DFT-PBE run on trigonal GaIn₅N₆ (No. 157) (remark: doubtful: it includes the strain energy of another functional's geometry) finished: excess enthalpy over a mechanical mixture of P63mc InN and P63mc GaN = 12.22 meV atom⁻¹